Computed values

SrSi2 (strontium silicide) in P4_332 was studied in r2SCAN, where its reflectance (450 nm) equals 51 %, its reflectance (550 nm) equals 50 %, its reflectance (633 nm) equals 52 % and its reflectance (650 nm) equals 51 %.